{"compound": "Rb2Zn3Sn2S8", "space_group": "C222", "method": "r²SCAN", "calculated density [g cm⁻³]": 3.93, "ΔE vs. competing phases [meV/atom]": 52, "cohesive energy [eV atom⁻¹]": 3.30}
{"compound": "Lu7Pd6", "space_group": "Pmm2", "method": "a learned potential, harmonic, on a structure that the potential relaxed and DFT didn't", "MLIP-predicted lowest ω_opt(Γ) (< 0 if imaginary) [cm⁻¹]": 4, "highest Γ-point phonon frequency without LO-TO splitting (machine-learning potential) [cm⁻¹]": 143, "lowest phonon frequency at cell-doubling wavevectors from a machine-learning potential (negative if imaginary) [cm⁻¹]": -5, "highest phonon frequency from a machine-learned interatomic potential [cm⁻¹]": 143}